Computed values

monoclinic Sn2BaO3 (C2/c); TASK; calculated TASK lowest direct band gap minus fundamental band gap 0.46 eV
tetragonal CdK2GeS4 (I-42m); TASK; calculated TASK lowest direct band gap minus fundamental band gap 0.15 eV
trigonal ZrSeS (P3m1); TASK; calculated TASK lowest direct band gap minus fundamental band gap 0.61 eV
monoclinic ZnAg2SiS4 (Pc); TASK; calculated TASK lowest direct band gap minus fundamental band gap 0.11 eV